Simulation summary

At the ωB97M-V/SMD//B3LYP-D4 level, the aqueous cleavage of the Si-H bond of Si(OSiH3)3-H (a cluster model of silicon's native oxide) by water (helped by NH3) (3 added explicit waters, c(etchant) = 1 mol/L, along the associative path) (remark: this method missed its lab check) shows an electronic energy ΔE of the prereaction complex referenced to the free reactants of -28.6 kJ mol⁻¹, a TS1 electronic energy relative to infinitely separated reactants (Si-O bond forming, H transferring) of -7.7 kJ mol⁻¹, an electronic energy of the adduct intermediate relative to the separated reactants of -46.7 kJ mol⁻¹, an electronic energy of TS2 (Si–H bond cleavage and H transfer) relative to separated reactants of 15.4 kJ mol⁻¹ and an electronic energy of the product complex relative to the isolated reactants of -109.8 kJ mol⁻¹.
According to ωB97M-V/SMD//B3LYP-D4, the aqueous cleavage of the Si-O bond of Si(CH3)3-OSiH3 (a cluster model of a low-k organosilicate) by water (helped by H3PO4) (3 further explicit waters, etchant at 1 mol/L, direct path with no adduct) (remark: this method missed its lab check) has an electronic energy ΔE of the prereaction complex referenced to the free reactants of -37.5 kJ mol⁻¹, an electronic energy of the transition state relative to the separated reactants (Si-O forms, Si-O breaks and 2 H transfers) of 36.3 kJ/mol and an electronic energy of the product complex relative to the isolated reactants of -20.0 kJ mol⁻¹.
At the ωB97M-V/SMD//B3LYP-D4 level, the aqueous cleavage of the Si-N bond of Si(NH2)2(OH)-NHSiH3 (a cluster model of silicon nitride) by water (helped by NH3) (3 further explicit waters, etchant at 1 mol/L, associative path) (remark: this method missed its lab check) shows an electronic energy ΔE of the prereaction complex referenced to the free reactants of -37.6 kJ mol⁻¹, a TS1 electronic energy relative to infinitely separated reactants (Si-O bond forming, H transferring) of -13.3 kJ mol⁻¹, a relative electronic energy of the first intermediate (adduct, separated reactants = 0) of -28.9 kJ mol⁻¹, an electronic energy of the hydrogen-transfer transition state (TS2) referenced to the infinitely separated reactants of -19.8 kJ mol⁻¹, an electronic energy of the adduct intermediate IM2 with respect to the separated reactants of -75.0 kJ mol⁻¹ and an electronic energy change from the separated reactants to transition state 3 (hydrogen transfer) of -27.1 kJ mol⁻¹.
According to ωB97M-V/SMD//B3LYP-D4, the aqueous cleavage of the Si-O bond of Si(OSi(OH)3)F2-OSi(OH)3 (a cluster model of SiO2) by OH⁻ (3 added explicit waters, c(etchant) = 1 mol/L, along the associative path) (remark: this method missed its lab check) has an electronic energy ΔE of the prereaction complex referenced to the free reactants of -125.9 kJ mol⁻¹, a TS1 electronic energy relative to infinitely separated reactants (Si-O bond forming, H transferring) of -98.1 kJ mol⁻¹, an electronic energy of the adduct intermediate relative to the separated reactants of -157.1 kJ mol⁻¹, a ΔE_elec of the Si–O bond-breaking transition state TS2 vs. separated reactants of -103.9 kJ mol⁻¹ and an electronic energy of the product complex relative to the isolated reactants of -122.8 kJ mol⁻¹.